At the DFT (LDA) level, the (010) surface of triclinic MgAl4 (space group P-1, no. 2) (4.7 Å thick film) shows a density of states within about 0.2 eV of the Fermi level of 0.425 states/eV per atom. According to LDA (VWN), the (111) surface of L12 TiZn3 (4.5 Å thick film) has a density of states within about 0.2 eV of the Fermi level of 0.757 states/eV per atom.